c-In₂O₃, defect pair of a zinc dopant on an indium site and a nitrogen dopant on an oxygen site (Zn_In–N_O), q = +3, point group C1 by r²SCAN -> mean separation of the defect's nitrogen atom from 2 neighbouring oxygen atoms 1.345 angstrom, net integrated spin magnetization 1 μ_B